Within r2SCAN, Y2CuGa3 (Pmm2) is found to have an Y 4d PDOS at EF (states/eV/Y atom) of 0.89, a Cu 3d PDOS at EF (states/eV/Cu atom) of 0.13, a Ga 4s PDOS at EF (states/eV/Ga atom) of 0.015 and a Ga 4p PDOS at EF (states/eV/Ga atom) of 0.30.
Within r2SCAN, cubic Ba2B12H12 (Fm-3, #202) is found to have a Ba 5d PDOS at EF (states/eV/Ba atom) of 2.50, a B 2p PDOS at EF (states/eV/B atom) of 0.32 and a H 1s PDOS at EF (states/eV/H atom) of 0.033.
Within r2SCAN, filled skutterudite Fe4TbP12 is found to have a Tb 5d PDOS at EF (states/eV/Tb atom) of 0.065, a Fe 3d PDOS at EF (states/eV/Fe atom) of 0.72 and a P 3p PDOS at EF (states/eV/P atom) of 0.23.
orthorhombic AlHf3N (Cmcm, #63) was studied in r2SCAN, where its Hf 5d PDOS at EF (states/eV/Hf atom) equals 0.65, its Al 3p PDOS at EF (states/eV/Al atom) equals 0.15 and its N 2p PDOS at EF (states/eV/N atom) equals 0.053.
orthorhombic ZnTaTi (Cmme, #67) was studied in r2SCAN, where its Ti 3d PDOS at EF (states/eV/Ti atom) equals 1.02, its Ta 5d PDOS at EF (states/eV/Ta atom) equals 0.88 and its Zn 3d PDOS at EF (states/eV/Zn atom) equals 0.009.
Within r2SCAN, Sr8ZnSn2 (C2/m) is found to have a Sr 4d PDOS at EF (states/eV/Sr atom) of 0.37, a Zn 3d PDOS at EF (states/eV/Zn atom) of 0.004, a Sn 5s PDOS at EF (states/eV/Sn atom) of 0.010 and a Sn 5p PDOS at EF (states/eV/Sn atom) of 0.12.
orthorhombic Sn3TeS2 (Immm, #71) was studied in r²SCAN+rVV10, where its Sn 5s PDOS at EF (states/eV/Sn atom) equals 0.007, its Sn 5p PDOS at EF (states/eV/Sn atom) equals 0.030, its Te 5s PDOS at EF (states/eV/Te atom) equals 0.005, its Te 5p PDOS at EF (states/eV/Te atom) equals 0.022 and its S 3p PDOS at EF (states/eV/S atom) equals 0.009.
monoclinic O2Zn2F6 (P2/c, #13) was studied in r²SCAN+rVV10, where its Zn 3d PDOS at EF (states/eV/Zn atom) equals 0.19, its O 2p PDOS at EF (states/eV/O atom) equals 0.018 and its F 2p PDOS at EF (states/eV/F atom) equals 0.15.